| compound | space group | case | theory | remark | substitution energy [eV] |
|---|---|---|---|---|---|
| beta-ZnP2 | P21/c | Hg substituting for Zn (site 2 of 2), 1 in 16 | DFT (PBEsol) | doubtful: the cell isn't fully relaxed | 0.8 |
| TiTaAl4 | I-4m2 | Ga substituting for Al (next to 8 Al and 4 Ti), 1 in 16 | DFT (PBEsol) | - | -0.1 |
| SnCdPSb | I2₁2₁2₁ | Fe_{Sn} center, on 1 of 8 sublattice sites | r2SCAN+rVV10 | doubtful: it includes the strain energy of another functional's geometry | 1.1 |
| Ga6P5Sb | Cm | In substituting for Ga (site 1 of 4), 1 in 18 | DFT (PBEsol) | - | 0.3 |
| Al₂Cr | Cmcm | Sn_{Al} center (next to 8 Al and 6 Cr), on 1 of 32 sublattice sites | MACE-MPA-0 (machine-learned potential) | - | 1.1 |
| SnZnBa₂ | P2₁/m | Al_{Sn} center, on 1 of 8 sublattice sites | vdW-DF-cx | doubtful: it includes the strain energy of another functional's geometry | 1.5 |
| NiAu3 | P4/mmm | Cu substituting for Au (next to 12 Au), 1 in 24 | DFT (PBEsol) | - | 0.0 |
| Zr₆MgN | P1̄ | Hf_{Zr} center (14-fold site), on 1 of 18 sublattice sites | DFT (r2SCAN) | - | 0.1 |